Simulation summary

Measurements on Ag2GeS3 (Cmc21) find a formation enthalpy of -198 kJ/mol (298 K, EMF). We ran MACE-MPA-0 (machine-learned potential) on Ag$_{2}$GeS$_{3}$ (Cmc2$_{1}$, no. 36) and found that its ΔH$_{f}$ is -0.2 eV/atom.